With r2SCAN, we obtain for monoclinic Ca$_2$Cr$_3$O$_8$(110) (No. 12) (d$_{slab}$ = 15.3 Å) a net magnetization of 0.46 μB per atom.